Calculated properties

Ga3Al3Sb2PAs3 (Cm), -1.5% uniaxial strain along [100] / PET-MAD-S 1.6+D3(BJ) (machine-learned potential) / volume 24 Å^3/atom
PbTlBr3 (Pm-3m, No. 221) / r2SCAN / conduction-band effective mass 0.61 m0
BiCaCsBr6 (P-31m, No. 162) / r2SCAN (remark: doubtful) / orientationally averaged effective hole mass (harmonic average) 1.759 m0
Ga2NP (Pmn21, No. 31) / HSE06 / calculated E_gap 0.4 eV